Calculated properties

As1 Ge2 P3 Zn2 (C2, no. 5) was studied in strained cells' levels (r2SCAN, without spin-orbit coupling), where its electrons' deformation potential equals 3.7 eV.
Within strained cells' levels (r2SCAN, without spin-orbit coupling), LiAlTe2 (I-42d) is found to have an electrons' deformation potential of 2.7 eV.
MgZnSeS (P3m1) was studied in strained cells' levels (r2SCAN, without spin-orbit coupling), where its electrons' deformation potential equals 4.5 eV.
Within strained cells' levels (r2SCAN, without spin-orbit coupling), Cd2 Mg1 Te4 Zn1 (I-4, no. 82) is found to have an electrons' deformation potential of 5.1 eV.
Within strained cells' levels (r2SCAN, without spin-orbit coupling), K2 O3 Sn2 (I213, no. 199) is found to have an electrons' deformation potential of 2.1 eV.
S1 Te4 Zn5 (I-4, no. 82) (temperature: 900, bands: hse06, carriers: electrons, doping: 19) was studied in strained cells' levels (r2SCAN, without spin-orbit coupling), where its electrons' deformation potential equals 7.0 eV.
Within strained cells' levels (r2SCAN, without spin-orbit coupling), Ga1 Mg2 N4 P1 (Pc, no. 7) (temperature: 600, bands: hse06, carriers: electrons, doping: 19) is found to have an electrons' deformation potential of 5.9 eV.
Zn3Al2Te6 (C2) (temperature: 900, bands: hse06, carriers: electrons, doping: 19) was studied in strained cells' levels (r2SCAN, without spin-orbit coupling), where its electrons' deformation potential equals 3.1 eV.
Within strained cells' levels (r2SCAN, without spin-orbit coupling), Hf1 O4 Zn2 (C2/m, no. 12) is found to have an electrons' deformation potential of 3.6 eV.
Within strained cells' levels (r2SCAN, without spin-orbit coupling), Be1 Mg1 Te2 (I-42d, no. 122) is found to have an electrons' deformation potential of 2.2 eV.
monoclinic Cu2SiS3 was studied in strained cells' levels (r2SCAN, without spin-orbit coupling), where its electrons' deformation potential equals 6.8 eV.
Within strained cells' levels (r2SCAN, without spin-orbit coupling), Ga2SbP (I-42d) is found to have an electrons' deformation potential of 5.0 eV.
InGeTe3 (P-31m) was studied in strained cells' levels (r2SCAN, without spin-orbit coupling), where its electrons' deformation potential equals 2.4 eV.
NaGaTe2 (I4/mcm) was studied in strained cells' levels (r2SCAN, without spin-orbit coupling), where its electrons' deformation potential equals 1.5 eV.
BiSb3Te6 (R3m) was studied in strained cells' levels (r2SCAN, without spin-orbit coupling), where its electrons' deformation potential equals 3.9 eV.
Within strained cells' levels (r2SCAN, without spin-orbit coupling), Li2 Se3 Si1 (Cmc21, no. 36) is found to have an electrons' deformation potential of 2.1 eV.
Within strained cells' levels (r2SCAN, without spin-orbit coupling), Ca2 P2 Se6 (P21/c, no. 14) is found to have an electrons' deformation potential of 0.8 eV.
Within strained cells' levels (r2SCAN, without spin-orbit coupling), Be1 S4 Zn3 (I-42m, no. 121) (temperature: 600, bands: hse06, carriers: electrons, doping: 19) is found to have an electrons' deformation potential of 6.8 eV.
Lu1 Na1 Te2 (R-3m, no. 166) was studied in strained cells' levels (r2SCAN, without spin-orbit coupling), where its electrons' deformation potential equals 2.9 eV.
Mg2 S1 Se1 (R-3m, no. 166) (temperature: 600, bands: hse06, carriers: electrons, doping: 19) was studied in strained cells' levels (r2SCAN, without spin-orbit coupling), where its electrons' deformation potential equals 1.3 eV.
Within strained cells' levels (r2SCAN, without spin-orbit coupling), Cd1 Cu2 Ge1 S2 Te2 (C2, no. 5) is found to have an electrons' deformation potential of 5.8 eV.
Within strained cells' levels (r2SCAN, without spin-orbit coupling), Sb2OSe2 (C2/m) is found to have an electrons' deformation potential of 3.1 eV.
Within strained cells' levels (r2SCAN, without spin-orbit coupling), BaMg2S3 (Immm) is found to have an electrons' deformation potential of 3.3 eV.
Li4Ca3P4 (Immm) was studied in strained cells' levels (r2SCAN, without spin-orbit coupling), where its electrons' deformation potential equals 3.1 eV.